Compound; Symmetry; Case; Method; Result
stannite Cu2CdSnS4; I-42m; S 2p3/2 core level; DFT-HSE06; binding energy from the valence band top 161.25 eV
Sr3SiO5; P4/ncc; Sr 3d core level, reference: strontium, in space group 225; DFT-r2SCAN; "binding energy from the valence band top 131.81 eV; binding energy shift -2.39 eV; initial state part of the shift -4.24 eV; screening part of the shift 1.85 eV"
YCuO3 (yttrium copper oxide); No. 57; Y 3d core-level photoemission, reference: yttrium, in space group 194; DFT-r2SCAN; "binding energy from the valence band top 154.93 eV; binding energy shift -0.87 eV; initial state part of the shift -3.00 eV; screening part of the shift 2.13 eV"
SrIn2O4 (strontium indium oxide); No. 62; Sr 3d5/2 core-level photoemission; DFT-HSE06; binding energy from the valence band top 129.24 eV
cubic HfO2; -; O 1s core-level photoemission; DFT-HSE06; binding energy from the valence band top 526.94 eV
SrCu2O2; I41/amd; O 1s core level, reference: IrO2, in space group 136; DFT-r2SCAN; "binding energy from the valence band top 529.68 eV; binding energy shift -0.32 eV; initial state part of the shift -1.38 eV; screening part of the shift 1.06 eV"
ordered Cd0.2Zn0.8Te0.8Se0.2; No. 44; Te 3d core-level photoemission, reference: NiTe2, in space group 164; DFT-r2SCAN; "binding energy from the valence band top 572.27 eV; binding energy shift -0.35 eV; initial state part of the shift -1.37 eV; screening part of the shift 1.02 eV"
ZrP2S6; No. 84; Zr 3d core-level photoemission, reference: zirconium, in space group 194; DFT-r2SCAN; "binding energy from the valence band top 180.51 eV; binding energy shift 1.71 eV; initial state part of the shift 0.79 eV; screening part of the shift 0.91 eV"
Y3GaO6 (yttrium gallium oxide); No. 36; O 1s core-level photoemission; DFT-HSE06; binding energy from the valence band top 526.43 eV
hexagonal YInO3; No. 185; Y 3d core-level photoemission, reference: yttrium, in space group 194; DFT-r2SCAN; "binding energy from the valence band top 154.81 eV; binding energy shift -0.99 eV; initial state part of the shift -3.38 eV; screening part of the shift 2.39 eV"
NaBeSb (sodium beryllium antimonide); No. 194; Na 1s core-level photoemission, reference: sodium, in space group 229; DFT-r2SCAN; "binding energy from the valence band top 1072.13 eV; binding energy shift 0.33 eV; initial state part of the shift -0.95 eV; screening part of the shift 1.28 eV"
rock-salt PbSe; No. 225; Se 3d core-level photoemission, reference: 2H-NbSe2, in space group 194; DFT-r2SCAN; "binding energy from the valence band top 53.25 eV; binding energy shift 0.15 eV; initial state part of the shift 0.01 eV; screening part of the shift 0.15 eV"
ZrSnO3; R-3; Zr 3d5/2 core level; DFT-HSE06; binding energy from the valence band top 179.74 eV
ScSb3Te6; No. 166; Te 3d core-level photoemission, reference: NiTe2, in space group 164; DFT-r2SCAN; "binding energy from the valence band top 572.14 eV; binding energy shift -0.48 eV; initial state part of the shift -0.92 eV; screening part of the shift 0.44 eV"
CuInCr4S8 (copper indium chromium sulfide); No. 216; S 2p3/2 core-level photoemission; DFT-HSE06; binding energy from the valence band top 160.60 eV
chalcopyrite-ordered In0.5Ga0.5As; -; In 3d5/2 core-level photoemission; DFT-HSE06; binding energy from the valence band top 441.30 eV
HfSnO4 (hafnium tin oxide); No. 119; O 1s core-level photoemission, reference: IrO2, in space group 136; DFT-r2SCAN; "binding energy from the valence band top 527.92 eV; binding energy shift -2.08 eV; initial state part of the shift -3.83 eV; screening part of the shift 1.75 eV"
ordered CuGaSe1.5S0.5; No. 5; Se 3d5/2 core-level photoemission; DFT-HSE06; binding energy from the valence band top 53.42 eV
LiBF4·H2O; No. 52; B 1s core-level photoemission; DFT-HSE06; binding energy from the valence band top 189.76 eV
Zn3BeTe4 (zinc beryllium telluride); No. 215; Zn 2p3/2 core-level photoemission; DFT-HSE06; binding energy from the valence band top 1018.73 eV
NiWO4; P2/c; Ni 2p3/2 core level; r²SCAN+U; binding energy from the valence band top 856.19 eV
beta-As2Te3; No. 166; As 3d5/2 core-level photoemission; DFT-HSE06; binding energy from the valence band top 41.31 eV
orthorhombic CaZrO3; -; O 1s core-level photoemission, reference: IrO2, in space group 136; DFT-r2SCAN; "binding energy from the valence band top 527.38 eV; binding energy shift -2.62 eV; initial state part of the shift -4.18 eV; screening part of the shift 1.56 eV"
ZnInAlO4; Cmcm; O 1s core level; DFT-HSE06; binding energy from the valence band top 527.24 eV
Ag3PSe4; Pmn21; P 2p3/2 core level; DFT-HSE06; binding energy from the valence band top 130.84 eV
HfTe3O8; No. 206; Hf 4f7/2 core-level photoemission; DFT-HSE06; binding energy from the valence band top 13.78 eV
ZrCuSiAs-type LaZnAsO; -; Zn 2p3/2 core-level photoemission; DFT-HSE06; binding energy from the valence band top 1019.00 eV
LiNbO3-type ZnGeO3; R3c; O 1s core level, reference: IrO2, in space group 136; DFT-r2SCAN; "binding energy from the valence band top 528.82 eV; binding energy shift -1.18 eV; initial state part of the shift -2.85 eV; screening part of the shift 1.68 eV"
La2MoO6 (lanthanum molybdenum oxide); No. 121; Mo 3d core-level photoemission, reference: molybdenum, in space group 229; DFT-r2SCAN; "binding energy from the valence band top 229.73 eV; binding energy shift 1.83 eV; initial state part of the shift -0.20 eV; screening part of the shift 2.03 eV"
Ag2Se (silver selenide); No. 62; Ag 3d core-level photoemission, reference: silver, in space group 225; DFT-r2SCAN; "binding energy from the valence band top 367.98 eV; binding energy shift -0.32 eV; initial state part of the shift -0.83 eV; screening part of the shift 0.52 eV"
tetragonal PbO; -; O 1s core-level photoemission, reference: IrO2, in space group 136; DFT-r2SCAN; "binding energy from the valence band top 528.33 eV; binding energy shift -1.67 eV; initial state part of the shift -2.26 eV; screening part of the shift 0.59 eV"
KMoO3(IO3); No. 14; Mo 3d core-level photoemission, reference: molybdenum, in space group 229; DFT-r2SCAN; "binding energy from the valence band top 229.92 eV; binding energy shift 2.02 eV; initial state part of the shift 0.22 eV; screening part of the shift 1.80 eV"